Computed values

[LDA] Al2O3 (space group R-3) (remark: doubtful: it includes the strain energy of another functional's geometry): heat of formation = -3.38 eV per atom; vs measured: Al2O3 (alpha, R-3c): formation enthalpy -400 kcal/mol (298 K)
[PET-MAD-S 1.6 (machine-learned potential)] TaNbSb2O10 (space group Pm), +2.4% biaxial strain in the (001) plane: volume per atom = 14.1 Å³ per atom